Calculated properties

adsorbate-free Pt(111), As atom (bonded to 3 H, and to Pt of the surface) of intact adsorbed AsH3, adsorbed at a surface density of 0.94 × 10¹⁴ per cm² | PBEsol ΔSCF on r²SCAN+rVV10 geometries (remark: not checked against measurements; at best metastable, as a reacted form is lower) | core-level As 3d5/2 binding-energy shift (relative to As bonded to 3 H in gaseous AsH3, after adding the adsorbate-free surface's work function) -0.59 eV
bare GaAs (110) substrate, As atom (bonded to 3 H, and to Ga of the surface) of intact adsorbed AsH3, adsorbed at a surface density of 0.74 × 10¹⁴ per cm² | PBEsol ΔSCF on r²SCAN+rVV10 geometries (remark: not checked against measurements) | core-level As 3d5/2 binding-energy shift (relative to As bonded to 3 H in gaseous AsH3) -0.93 eV